When a Zn atom (bonded to 2 C, and to O and Hf of the surface) of intact adsorbed ZnMe2 on hydroxylated monoclinic HfO2(-111), with 2.3 terminal OH and 2.3 bridging OH per nm² (coverage 0.76 per nm²) is calculated with r2SCAN+rVV10, the shortest Zn–C bond length is 1.95 angstrom, the largest bonded Zn–C distance is 2.04 angstrom, the Zn–O bond length to the surface is 2.12 angstrom, the Zn–Hf bond length to the surface is 2.86 angstrom and the height along the surface normal, measured from the adsorbate-free slab's topmost heavy atom is 0.5 angstrom. We ran r2SCAN on HSE06 geometries on a defect pair of an O-site vacancy and a Ge atom occupying an Y lattice site in cubic Y2O3 (charge 0, spin 1/2, on the Y site with 6 O at a mean 2.28 Å, about C1 symmetry, nucleus: Y with 5 O at 2.17 to 2.31 Å, 3.71 Å from the atom with the most spin) (remark: this charge is never the stable one; the isotropic part lacks core polarization) and found that its ⁸⁹Y Fermi contact coupling a_iso is -25.3 MHz and its axial component b of the ⁸⁹Y hyperfine tensor (where A∥ = a + 2b) is -3.23 MHz.